First-principles data

Crystal; Space group; Case; Theory; Density of states within about 0.2 eV of the Fermi level [states/eV per atom]
TaWSi4; C2/m; (100) surface, 4.0 Å film; PBEsol; 0.767